DFT results

A Rh atom occupying a Bi lattice site (Rh(Bi)) (site 2 of 2) in trigonal GeBi4Te7 (P-3m1) (site fraction 1/16) was studied in r2SCAN+rVV10, where its substitutional energy equals 0.5 eV.
Within HSE06+D3(BJ), a Hg atom occupying a Tl lattice site (Hg(Tl)) in rhombohedral SrTl2O2 (R-3m) (site fraction 1/14) is found to have a substitutional energy of 1.4 eV.
A Se atom occupying an As lattice site (Se(As)) in tetragonal InGa4P3As2 (I-4m2) (site fraction 1/6) was studied in r2SCAN, where its substitutional energy equals 0.6 eV.
Within HSE06, Li substituting for Pb (site 1 of 2) in Pb3O4 (Pbam) (1 in 12) (remark: doubtful: it includes the strain energy of another functional's geometry) is found to have a substitutional energy of 3.5 eV.
Within WC, a Br atom occupying a S lattice site (Br(S)) in rhombohedral Zn5SSe3Te (R3m) (site fraction 1/4) (remark: doubtful: it includes the strain energy of another functional's geometry) is found to have a substitutional energy of 1.4 eV.
Within r2SCAN, Nb substituting for Hg in stannite Cu2HgGeS4 (I-42m) (1 in 5) is found to have a substitutional energy of -0.1 eV.
Zn substituting for Ag in Ru6CoAg (P4/mmm) (1 in 4) was studied in PET-OMat-S (machine-learned potential), where its substitutional energy equals -1.3 eV.
Within r2SCAN, a Hf atom occupying a Ta lattice site (Hf(Ta)) (next to 5 Ru and 3 Ta) in trigonal Ta2Ru (P-3m1) (site fraction 1/24) is found to have a substitutional energy of -0.2 eV.